Simulation summary

When orthorhombic Ca₅As₂OS (#36) is calculated with r²SCAN with spin–orbit coupling, the valence spin splitting is 1 meV, the valence spin splitting coefficient α is 0.08 eV Å and the conduction spin splitting is 0.00 meV.